Simulation summary

Q: What does PBEsol ΔSCF on r2SCAN+rVV10 geometries give for a surface Si atom (bonded to 3 N, and to F of the adsorbate; 0.2 Å below the adsorbate-free surface's top heavy atom; one of 3 alike) beside reacted NF3 (split into N (on N) and 3 × F (on Si)) on clean (0001) surface of β-Si₃N₄ (coverage 0.67 × 10¹⁴ cm⁻²) (remark: its lab check passed, but had no case like this; the surface is metastable, as it has a lower form; other products may be lower)?
A: The binding energy E_b of the silicon 2p3/2 level with respect to the vacuum level of the surface without adsorbates (calibrated to one measured line) is 107.23 eV and the Si 2p3/2 BE shift from the substrate signal is 0.51 eV.

Task: estimate the PBEsol ΔSCF on r2SCAN+rVV10 geometries result for a Si atom (bonded to H and 3 N) of intact adsorbed SiH(NMe2)3 on dehydrated amorphous SiO₂ surface exposing strained silicon atoms and bearing 1.4 free OH groups per square nanometer (coverage 0.69 × 10¹⁴ cm⁻²) (remark: its lab check passed, but had no case like this; one small patch, and a learned potential made the glass; the surface is metastable, as it has a lower form; at best metastable, as a reacted form is lower).
Answer: binding energy E_b of the silicon 2p3/2 level with respect to the vacuum level of the surface without adsorbates (calibrated to one measured line) 107.37 eV and Si 2p3/2 BE shift from the substrate signal -1.20 eV

Q: What does r2SCAN ΔSCF on r2SCAN+rVV10 geometries give for a Si atom (bonded to H and 3 N, and to O of the surface) of intact adsorbed SiH(NMe2)3 on bare monoclinic HfO2(-111) (coverage 0.76 per nm²) (remark: its lab check passed, but had no case like this)?
A: The binding energy E_b of the silicon 2p3/2 level with respect to the vacuum level of the surface without adsorbates (calibrated to one measured line) is 106.94 eV.

Task: estimate the PBEsol ΔSCF on r2SCAN+rVV10 geometries result for a surface Si atom (bonded to 2 Si and 4 Ti, and to Si of the adsorbate; 0.1 Å above the adsorbate-free surface's top heavy atom) beside intact adsorbed Si(OEt)4 on bare (001) surface of C54-TiSi₂ (coverage 0.64 × 10¹⁴ cm⁻²) (remark: its lab check passed, but had no case like this; the thin slab distorts; the surface is metastable, as it has a lower form).
Answer: binding energy of the Si 2p3/2 photoemission line (zero at the Fermi level, calibrated using one measured line) 99.26 eV and Si 2p3/2 BE shift from the substrate signal 0.10 eV

Q: What does r2SCAN ΔSCF on r2SCAN+rVV10 geometries give for a surface Si atom (bonded to 3 Si, and to Si of the adsorbate; 1.9 Å below the adsorbate-free surface's top heavy atom) beside reacted SiH2 (turned into ClH2Si (with Cl from the slab, on Si)) on (2×1)-reconstructed Si(100) surface with each dimer atom capped by one Cl (coverage 0.85 × 10¹⁴ cm⁻²) (remark: its lab check passed, but had no case like this; other products may be lower)?
A: The binding energy E_b of the silicon 2p3/2 level with respect to the vacuum level of the surface without adsorbates (calibrated to one measured line) is 104.94 eV, the Si 2p3/2 BE shift from the substrate signal is 0.01 eV, the initial-state term of ΔE_B(Si 2p3/2) relative to the substrate line is -0.09 eV and the final-state (screening) contribution to the Si 2p3/2 binding energy shift from the substrate line is 0.10 eV.

Q: What does PBEsol ΔSCF on r2SCAN+rVV10 geometries give for a Si atom (bonded to 2 H, and to O and Al of the surface) of intact adsorbed SiH2 on bare α-Al2O3(0001) (coverage 0.73 per nm²) (remark: its lab check passed, but had no case like this; at best metastable, as a reacted form is lower)?
A: The binding energy E_b of the silicon 2p3/2 level with respect to the vacuum level of the surface without adsorbates (calibrated to one measured line) is 105.40 eV.

Q: What does PBEsol ΔSCF on r2SCAN+rVV10 geometries give for a surface Si atom (bonded to 4 Ni and Si, and to Br of the adsorbate; 0.1 Å above the adsorbate-free surface's top heavy atom; one of 2 alike) beside reacted TiBr4 (split into Br3Ti (on Ni and Si) and Br (on Si)) on bare Pnma-NiSi(010) (shortest cell edge along b) (coverage 0.89 × 10¹⁴ cm⁻²) (remark: its lab check passed, but had no case like this; the thin slab distorts; the surface is metastable, as it has a lower form; other products may be lower)?
A: The binding energy of the Si 2p3/2 photoemission line (zero at the Fermi level, calibrated using one measured line) is 99.99 eV and the Si 2p3/2 BE shift from the substrate signal is 0.22 eV.

Task: estimate the r2SCAN ΔSCF on r2SCAN+rVV10 geometries result for a surface Si atom (bonded to Si and 2 Ge, and to C of the adsorbate; 1.5 Å below the adsorbate-free surface's top heavy atom) beside reacted AlEt3 (split into C4H11AlO (with OH from the slab, with no bond to the surface) and C2H5 (on Si)) on Si0.5Ge0.5(100), with OH on each dimer's Si and H on its Ge, on alternate sides of the row (coverage 0.82 per nm²) (remark: its lab check passed, but had no case like this; one random arrangement of the alloy; other products may be lower).
Answer: binding energy E_b of the silicon 2p3/2 level with respect to the vacuum level of the surface without adsorbates (calibrated to one measured line) 103.89 eV, Si 2p3/2 BE shift from the substrate signal 0.26 eV, initial-state term of ΔE_B(Si 2p3/2) relative to the substrate line 0.08 eV and final-state (screening) contribution to the Si 2p3/2 binding energy shift from the substrate line 0.18 eV

Task: estimate the RPBE ΔSCF on r2SCAN+rVV10 geometries result for a surface Si atom (bonded to 3 Co and 2 Si, and to Cl of the adsorbate; level with the adsorbate-free surface's top heavy atom) beside reacted GaCl3 (split into Cl2Ga (on Co and Si) and Cl (on Co and Si)) on (111)-oriented CoSi₂ with a bare surface ending in the atomic planes Si, Co, Si (coverage 0.91 × 10¹⁴ cm⁻²) (remark: its lab check passed, but had no case like this; other products may be lower).
Answer: binding energy of the Si 2p3/2 photoemission line (zero at the Fermi level, calibrated using one measured line) 99.75 eV and Si 2p3/2 BE shift from the substrate signal 0.25 eV

Task: estimate the r2SCAN ΔSCF on r2SCAN+rVV10 geometries result for a Si atom (in C8H23N2Si; bonded to 2 H and 2 N, and to 2 Ru of the surface) of reacted SiH2(NEt2)2 (turned into C8H23N2Si (with H from the slab, on Ru)) on H-covered Ru(0001) (θ = 1 ML, fcc sites) (coverage 0.63 × 10¹⁴ cm⁻²) (remark: its lab check passed, but had no case like this; other products may be lower).
Answer: binding energy of the Si 2p3/2 photoemission line (zero at the Fermi level, calibrated using one measured line) 101.12 eV

Task: estimate the HSE06 ΔSCF on r2SCAN+rVV10 geometries result for a Si atom (bonded to 3 Cl and Si) of intact adsorbed Si2Cl6 on bare m-ZrO₂(1̄11) surface (coverage 0.75 × 10¹⁴ cm⁻²) (remark: its lab check passed, but had no case like this; at best metastable, as a reacted form is lower).
Answer: binding energy E_b of the silicon 2p3/2 level with respect to the vacuum level of the surface without adsorbates (calibrated to one measured line) 107.66 eV